Simulation summary

| formula | space group | case | theory | remark | result |
|---|---|---|---|---|---|
| Li diffusion along the Σ5 (210)[001] symmetric tilt grain boundary in fcc Rh | - | - | DFT-r2SCAN | this method missed its lab check | segregation energy relative to the most stable site in bulk Rh (negative = favourable) -0.21 eV |
| fluorinated α-Al2O3(0001) with 5.1 terminal and 5.1 bridging F per nm² | - | etch step *AlF2 + *O + HF(g) + HF(g) → *AlF2-F + *O-H + HF(g) (HF splitting its H-F bond over AlF2 and O, with a second HF as the proton's relay), computational cell spanning 1.37 nm² in the surface plane | r2SCAN+rVV10 | not checked against measurements; a barrierless path may exist; a higher saddle may lie on the way; the molecule first splits at other atoms; the saddle covers only a later part of the step | activation energy E_a with respect to the adsorbed reactant state 0.66 eV; ΔE_TS vs. isolated reactants -0.98 eV |
| glassy ZnSnO3 | - | one H2O molecule, deepest energy well in a single cell, centered 1.4 Å from the closest atom of the undisturbed matrix, with a closest contact of 1.35 Å between H and O | r2SCAN on r2SCAN+rVV10 geometries | not checked against measurements; a learned potential made the glass; bonds of the glass change; for the intact gas, which may also react with the glass; the energy may include a settling of the glass | E_sol (vs. free gas, < 0 if bound) -0.24 eV |
| silver | Fm-3m | Re_Ag at the 1/2⟨110⟩ edge dislocation, b = 1/2⟨110⟩, line direction ⟨112⟩, slip plane (111), defect spacing of 9.9 Å along the line | DFT-PBEsol | the same calculation in r2SCAN missed its lab check; only the best place tried, as it's hardly bound or is repelled | defect–dislocation binding energy, positive for attraction 0.01 eV |
| pristine Ru(0001) | - | band of the rock of CH3 bonded to N (the highest in wavenumber of 3 such; one mode per cell) at the reacting site before the step NMe2* → NMe* + CH3* (earlier: NMe2 is adsorbed alone), cell covering 1.0 square nanometres | r2SCAN+rVV10 | such values missed their lab check in r2SCAN+rVV10 | harmonic frequency ω 1207 cm⁻¹; ω_harm (D in place of H) 1057 cm⁻¹ |
| otherwise clean AlAs(001)-c(4×4)β | - | reaction C2H5* → C2H5(g) (desorption of a radical) at a surface As atom, a neighbouring As bears nothing, the dimer is the middle one of its block, 1.28 nm² cell | r2SCAN+rVV10 | not checked against measurements | E_des 1.20 eV |
| heavily selenium-doped 4H-SiC (P6_3mc) with 1.56% silicon-site substitution (7.6×10²⁰ cm⁻³) | - | ordered array of neutral impurities on quasi-cubic (k) sites, 4 nearest-neighbor C, pure host's r2SCAN lattice, local symmetry 3m, spin-orbit coupling neglected | HSE06 on r2SCAN geometries | not checked against measurements; another form is close in energy, and other methods may prefer it; other states lie between the host-like edges | calculated doping-induced change in the separation of the host-like conduction and valence band edges -0.087 eV; calculated occupied–unoccupied gap of the doped cell on the sampled k-grid 0.874 eV |
| amorphous oxide of Ga and Zn in the atomic ratio 1:1 | - | O atom (bonded to 1 Ga and 2 Zn; 3.21 Å from the defect) at an O vacancy holding one H (charge -1; as H on metal; the missing O was bonded to 1 Ga and 3 Zn; nearest metals Ga at 1.8 Å, Zn at 2.6 Å, Zn at 2.6 Å, Zn at 2.7 Å and Ga at 2.8 Å) | LAK on r2SCAN geometries | such values missed their lab check; a learned potential made the glass; metals trap two of the electrons; includes a lasting rearrangement of the glass | ¹⁷O quadrupolar coupling constant C_Q 5.19 MHz |
| h-BN | P63/mmc | vacancy of B, net spin 1 μB at charge -2 and 0 μB at charge -3, in a metastable form at charge -2 | DFT-r2SCAN | an unsure charge correction; such energies were too low in their lab check | vertical emission energy for recombination of a conduction band electron with the defect in charge state -2 0.42 eV; vertical photoionisation energy for electron release from charge state -3 2.14 eV; vertical emission energy for recombination of a valence band hole with the defect in charge state -3 2.64 eV; optical ionization energy (vertical) for hole detrapping from charge -2 4.36 eV |
| clean MgO(100) surface | - | surface O atom (bonded to 5 Mg, and to Al of the adsorbate; 0.3 Å above the adsorbate-free surface's top heavy atom) beside intact adsorbed AlEt3, θ = 0.71 nm⁻² | HSE06 ΔSCF on r2SCAN+rVV10 geometries | its lab check passed, but had no case like this | O 1s binding energy (referenced to the vacuum level of the adsorbate-free surface, calibrated to one measured line) 534.54 eV; O 1s core-level shift with respect to the substrate line 0.84 eV |
| amorphous In-Ga-Zn-O (In:Ga:Zn = 3:2:1) | - | O atom (neighbours Ga at 1.87 Å (which has 4 O), Zn at 1.91 Å (3 O), In at 2.18 Å (5 O), In at 2.48 Å (6 O); 2.47 Å from the defect) at an O vacancy (charge +2; the missing O was bonded to 2 In, 1 Ga and 1 Zn; nearest metals In at 2.3 Å, In at 2.3 Å, Ga at 2.3 Å, Zn at 2.4 Å and Ga at 3.6 Å), spectral broadening 1 eV, measured ZnO peak used as the energy calibration standard | r2SCAN with a full core hole | such values missed their lab check; a learned potential made the glass; includes a lasting rearrangement of the glass | photon energy at which the O K-edge absorption cross section first reaches 0.25 Mb 532.62 eV; normalized first moment of the O K-edge XAS spectrum over 528–548 eV 538.36 eV; O K-edge NEXAFS peak position (1st of 2) 534.7 eV; position of the 2nd of 2 oxygen K-edge absorption peaks 538.4 eV |
| (010) surface of fluorinated β-Ga2O3, 11.6 F atoms/nm² | - | ligand transfer F* + SiF3Cl → Cl* + SiF4, which hands Cl to a top Ga atom (originally bonded to 3 F and 2 O), simulation cell with a 1.37 nm² cross-section parallel to the surface | r2SCAN+rVV10 | not checked against measurements; includes a rearrangement after desorption; the ligand ends on another atom; the surface is metastable, as it has a lower form | desorption energy of the product molecule -0.20 eV |
| m-HfO2(-111) fluorinated to 18.3 F per nm² | - | reaction Hf(CH3COO)4* → Hf vacancy + Hf(CH3COO)4(g) at a top Hf atom (originally bonded to 6 F; already out on the surface, 6.3 Å from its lattice site), rebuilt surface, 1.31 nm² simulation cell | HSE06-D3(BJ)//r2SCAN+rVV10 | not checked against measurements; crowded by its periodic images; includes a rearrangement of the surface; the surface has many rebuilt forms, and lower ones may exist; the surface is metastable, as it has a lower form | etch product desorption energy 4.42 eV |
| substitutional Ir impurity at a lattice site 4.5 Å beneath the (111) surface of Pd | - | - | rev-vdW-DF2 | this method missed its lab check on pure metals | ΔE_sub (Ir from Ir(s), Pd to Pd(s)) 0.36 eV |
| GaN (space group P63mc) doped with 1.2×10²¹ cm⁻³ Zr (2.78% of the Ga sublattice) | - | periodically repeated neutral dopants, lattice constants fixed at the undoped r2SCAN values, no SOC | TASK on r2SCAN geometries | not checked against measurements | E_F − E_C 1.286 eV |
| HfNF3* + H* → HfNF2* + HF* step on the (100) surface of HfN with mixed Hf/N termination | - | - | harmonic transition-state theory on RPBE//rev-vdW-DF2 | a much lower path may exist; the saddle is mainly another motion than the bond's breaking; a reactant or product has no intact minimum | log₁₀(k_1/s⁻¹), forward step, per site with θ = 1 for each adsorbed reactant, T = 200 °C -19.4; log₁₀(k_1/s⁻¹), forward step, per site with θ = 1 for each adsorbed reactant, T = 300 °C -13.5; log₁₀(k_1/s⁻¹), forward step, per site with θ = 1 for each adsorbed reactant, T = 400 °C -9.3 |
| dissociation of adsorbed Si3H8 into adsorbed SiH3SiH2 and SiH3 on the Co/Si-terminated CoSi(100) surface bearing 2.6 acetylacetonate (acac) per nm² | - | 1.56 nm² cell, acac: acetylacetonate | r2SCAN+rVV10//rev-vdW-DF2 | the same calculation in rev-vdW-DF2 missed its lab check on clean surfaces' barriers; the slab's lower magnetic state isn't used; the clean surface's cell may differ in width | ΔΔE_TS (covered − clean, each vs. gas phase) 2.68 eV |
| polar Pca2₁ phase of ZrO2 with 6.25 cat.% Na and compensating vacancies on 4.69% of O sites | - | zero external stress, random alloy modelled by one Zr30Na2O61 SQS | r2SCAN+rVV10 | - | mean Na charge state from Bader partitioning, positive for electron loss 0.88 e; mean Zr charge state from Bader partitioning, positive for electron loss 2.68 e; mean O charge state from Bader partitioning, positive for electron loss -1.35 e |
| amorphous In-Ga-Zn-O (In:Ga:Zn = 1:3:6) | - | O atom (neighbours Ga at 1.90 Å (which has 4 O), Zn at 1.99 Å (4 O), Zn at 2.07 Å (4 O), Zn at 2.10 Å (4 O); 2.2 Å from the defect) at an O vacancy (charge +2; the missing O was bonded to 2 Ga and 1 Zn; nearest metals Ga at 2.0 Å, Zn at 2.5 Å, Zn at 3.1 Å, Ga at 3.2 Å and Zn at 3.4 Å) | r2SCAN ΔSCF | not checked against measurements; a learned potential made the glass; includes a lasting rearrangement of the glass; without the cell's charged background, about 0.2 eV higher per unit of positive charge | oxygen 1s core-level binding energy minus its mean value in the film without defects 0.93 eV |
| amorphous In-Ga-Zn-O (In:Ga:Zn = 2:1:2) | - | In atom (bonded to 6 O; 3.22 Å from the defect) at interstitial H (charge +1; as a hydroxyl; nearest metals Zn at 2.5 Å, Zn at 2.6 Å, In at 2.8 Å, In at 2.8 Å and In at 3.2 Å) | HSE06 on r2SCAN geometries | such values missed their lab check, which had only other elements; a learned potential made the glass; includes a lasting rearrangement of the glass; the sign means little, as η is near 1 | C_Q(¹¹⁵In) -284 MHz |
| A-lanthanum oxide | - | (Hf_La–Y_La) defect complex, charge 0, spin 1/2, about C1 symmetry, nucleus: La with 7 O at 2.37 to 3.14 Å, with the most spin | DFT-HSE06 | - | net spin within the atom's Voronoi cell 0.137 electrons; s-projected spin magnetization within the atom's PAW sphere 0.002 electrons; local p-channel spin population (PAW-sphere projection) 0.005 electrons; integrated d spin density inside the atomic PAW sphere 0.054 electrons; atomic f spin population ρ_f (PAW sphere) 0.013 electrons |
| tungsten mononitride | Pm-3m | B_i diffusion, B in 1-fold N coordination at the rate-determining saddle point for three-dimensional diffusion | DFT-r2SCAN | - | energy ħω of the lower of the two B modes transverse to the diffusion path (frozen lattice) 94 meV; upper local-mode energy ħω_⊥ of boron transverse to the path (frozen host) 128 meV |
| CH3CH(CH3)OH* → CH3C(CH3)OH* + H* step on Mo(110) with a PhCH3 precoverage of 1.1 nm⁻² | - | 1.75 nm² of surface per periodic cell | rev-vdW-DF2 | this method missed its lab check on clean surfaces' barriers; the clean surface's cell may differ in width | ΔΔE_TS (covered − clean, each vs. gas phase) 0.10 eV |
| bare Co(0001) | - | ordered monolayer of the carboxylic acid C12H22O2 (R-COOH → RCOO* + ½ H2, R = undec-10-enyl), 5.44 molecules per nm², 2 per cell | rev-vdW-DF2 | not checked against measurements; uncertain by about 0.2 μB | m_spin(coated FM slab) − m_spin(uncoated FM slab) -0.1 μB per molecule |